Simulation summary

## NO adsorbed on Ru(0001) precovered with 1.3 PhEt per nm², 1.59 nm² cell, PhEt: ethylbenzene
r2SCAN+rVV10//rev-vdW-DF2 results
remark: the same calculation in rev-vdW-DF2 missed its lab check on clean surfaces; the clean surface's cell may differ in width
E_ads − E_ads(clean surface), positive if weaker: -0.18 eV